Calculated properties

## gaseous V(O)H3⁻, doublet, anion of: trihydridooxovanadium
ωB97X-D3(BJ) results
per-atom H Hirshfeld spin population: 0.01